Simulation summary

NbPd2Pt [P4/mmm] | HSE06 | N(E) within ~0.2 eV of EF 0.998 states/eV per atom | mean Fermi speed 2.968 10⁵ m/s | isotropic shear modulus μ (Hill approximation) 73.59 GPa | Young's modulus (Voigt–Reuss–Hill average) 199.6 GPa | c11 330.5 GPa | c12 207.4 GPa
orthorhombic Zn₂InNO₂ [Cmc2₁, #36] | PBE0 (remark: without LO-TO splitting) | highest Γ-point phonon frequency 606 1/cm